Simulation summary

Q: What does r2SCAN meta-GGA give for KLi$_3$TiO$_4$ (P$\bar{1}$)?
A: The net magnetic moment is 0.00 μB per atom.

Task: estimate the r2SCAN meta-GGA result for LiAg$_3$O$_4$ (P2/m).
Answer: net magnetic moment 0.00 μB per atom

Task: estimate the r2SCAN meta-GGA result for LaCrTeO$_6$ (P$\bar{3}$1c).
Answer: net magnetic moment 0.00 μB per atom

Q: What does r²SCANh give for SrZr$_5$O$_{11}$ (P2$_1$/c)?
A: The net magnetic moment is 0.00 μB per atom.

Q: What does r²SCAN+U give for SrLaMnTaO$_6$ (Pc)?
A: The net magnetic moment is 0.00 μB per atom.

Q: What does r²SCAN+rVV10 give for rock-salt mercuric telluride (Fm$\bar{3}$m)?
A: The net magnetic moment is 0.00 μB per atom.

Task: estimate the r²SCAN+rVV10 result for Cs$_3$AgSe$_2$ (R$\bar{3}$c).
Answer: net magnetic moment 0.00 μB per atom

Q: What does optB86b-vdW give for bismuth disulfide (C2/m)?
A: The net magnetic moment is 0.00 μB per atom.